hydroxylated bixbyite In2O3(111) surface with 3.4 bridging OH groups per nm², surface In atom (bonded to 6 O; 1.2 Å below the surface's top heavy atom; one of 10 alike) by r²SCAN on r²SCAN+rVV10 geometries => Bader charge on In in the ground state 1.95 e, net Bader charge of the core-ionized indium atom, core-hole charge included 2.38 e, initial-state In 3d5/2 CLS range over like atoms (max − min) 0.49 eV